{"compound": "one Sn adatom at the triangular-microfaceted B step of the Hf(0001) surface", "method": "transition-state theory on r2SCAN+rVV10 with PBEsol's prefactor", "remark": "this method missed its lab check on barriers; the program warned about an electronic state; the slab's magnetism may be an artefact", "single-path rate of adatom descent at the step via the hopping mechanism at 25 °C [s⁻¹]": 4.6e-05, "single-path rate of adatom descent at the step via the hopping mechanism at 100 °C [s⁻¹]": 0.092, "single-path rate of adatom descent at the step via the hopping mechanism at 250 °C [s⁻¹]": 530, "single-path rate of adatom descent at the step via the hopping mechanism at 400 °C [s⁻¹]": 64000}
{"compound": "one Ti adatom at the triangular-microfaceted B step of the Cu(111) surface", "method": "transition-state theory on r2SCAN+rVV10", "remark": "this method missed its lab check on barriers", "single-path rate of adatom descent at the step via the hopping mechanism at 25 °C [s⁻¹]": 0.060, "single-path rate of adatom descent at the step via the hopping mechanism at 100 °C [s⁻¹]": 30, "single-path rate of adatom descent at the step via the hopping mechanism at 250 °C [s⁻¹]": 35000, "single-path rate of adatom descent at the step via the hopping mechanism at 400 °C [s⁻¹]": 1.8e+06}
{"compound": "a single Al adatom at a B step (with a triangular microfacet) of Pd(111)", "method": "transition-state theory on RPBE with PBEsol's prefactor", "remark": "the same calculation in r2SCAN+rVV10 missed its lab check on barriers; the adatom is metastable, as it's lower once it enters or rearranges the surface; the slab's magnetism may be an artefact", "single-path rate of adatom descent at the step via the hopping mechanism at 25 °C [s⁻¹]": 2000, "single-path rate of adatom descent at the step via the hopping mechanism at 100 °C [s⁻¹]": 150000, "single-path rate of adatom descent at the step via the hopping mechanism at 250 °C [s⁻¹]": 2.1e+07, "single-path rate of adatom descent at the step via the hopping mechanism at 400 °C [s⁻¹]": 3.3e+08}
{"compound": "a single Bi adatom at an A step (with a square microfacet) of Pt(111)", "method": "transition-state theory on r2SCAN+rVV10 with PBEsol's prefactor", "remark": "this method missed its lab check on barriers; the slab's magnetism may be an artefact", "single-path rate of adatom descent at the step via the hopping mechanism at 25 °C [s⁻¹]": 430, "single-path rate of adatom descent at the step via the hopping mechanism at 100 °C [s⁻¹]": 36000, "single-path rate of adatom descent at the step via the hopping mechanism at 250 °C [s⁻¹]": 5.4e+06, "single-path rate of adatom descent at the step via the hopping mechanism at 400 °C [s⁻¹]": 8.8e+07}